First-principles data

| formula | symmetry | method | result |
|---|---|---|---|
| Sc6MgMn2 | Immm | r²SCAN | closest Mn–Mn contact distance 2.29 Å; first-neighbor distance r(Sc–Mn) 2.70 Å; first-neighbor distance r(Sc–Mg) 3.02 Å |
| Fe2NiGa | P4/mmm | r²SCAN | closest Fe–Fe contact distance 2.50 Å; first-neighbor distance r(Ni–Ga) 2.50 Å |